{"formula": "trigonal PbGe11", "sg": "P3m1, trigonal", "xc": "PBE", "calculated density [g/cm^3]": 5.499, "⟨d_NN⟩ [Å]": 2.525, "lattice constant a [Å]": 4.126, "unit cell dimension c [Å]": 20.61, "⟨d_NN⟩ (Pb site, 4-fold coordination) [Å]": 2.696}
{"formula": "orthorhombic CdSnZnO3", "sg": "Pmm2, orthorhombic", "xc": "PBE", "remark": "doubtful: it includes the strain energy of another functional's geometry", "enthalpy of formation [eV atom⁻¹]": -1.08}